{"compound": "quartz-type germanium dioxide", "system": "Y-P pair (YGe–PGe), +1 charge state, S = 1/2, symmetry close to C1", "method": "HSE06", "remark": "a lower, rearranged state exists", "summed spin population Σρ(Ge) [electrons]": -0.01, "summed spin population Σρ(O) [electrons]": 1.02, "summed spin population Σρ(P) [electrons]": 0.00, "summed spin population Σρ(Y) [electrons]": -0.01}
{"compound": "diamond-cubic germanium", "space_group": "Fd-3m", "system": "In-vacancy complex (VGe–InGe), at the experimental lattice, charge -2, S = 1/2, approximate C2h symmetry", "method": "PBEsol on HSE06 geometries", "remark": "probably depends on the cell's size; sensitive to the k-mesh", "summed spin population Σρ(Ge) [electrons]": 0.99, "summed spin population Σρ(In) [electrons]": 0.01}
{"compound": "beta-silicon nitride", "space_group": "P63/m", "system": "Hf-Ge pair (HfSi–GeSi), -1 charge state, S = 1/2, symmetry close to C1", "method": "DD-PBE0 on HSE06 geometries", "remark": "this charge is never the stable one", "summed spin population Σρ(Ge) [electrons]": 0.00, "summed spin population Σρ(Hf) [electrons]": 0.38, "summed spin population Σρ(N) [electrons]": 0.30, "summed spin population Σρ(Si) [electrons]": 0.32}